Computed values

With DFT (PBEsol), we obtain for Sn₂GeC in P4̄m2 ((001) biaxial strain, ε_∥ = +2%, ε_⊥ = 0) an electronic DOS in a window of about ±0.2 eV centered on the Fermi energy of 0.168 states/eV per atom, a mean carrier speed at the Fermi energy of 3.636 10⁵ m/s, a total energy per atom referenced to zero strain of 8.486 meV/atom and an average in-plane normal stress (+ tensile, − compressive) of 3.165 GPa.
Calculations on FeNiTe₂ in P3̄m1 with DFT (PBE) yield an electronic DOS in a window of about ±0.2 eV centered on the Fermi energy of 0.937 states/eV per atom and a mean carrier speed at the Fermi energy of 3.017 10⁵ m/s.
With PW91+SOC, we obtain for TiMo in Cmmm an electronic DOS in a window of about ±0.2 eV centered on the Fermi energy of 1.214 states/eV per atom and a mean carrier speed at the Fermi energy of 4.350 10⁵ m/s.
With DFT (r2SCAN), we obtain for hexagonal VSi₂ (uniaxial strain ∥ [112̄0]: -2.4%) an electronic DOS in a window of about ±0.2 eV centered on the Fermi energy of 0.549 states/eV per atom and a uniaxial stress σ (positive in tension) of -10.00 GPa.